First-principles data

Ca3La3CdPb [R-3m, #166]; DFT (PBEsol) (remark: doubtful: the cell and its end members may not have kept one structure); formation energy referenced to the R-3m phases of Ca3La3Pb2 and Ca3La3Cd2 2.593 meV atom⁻¹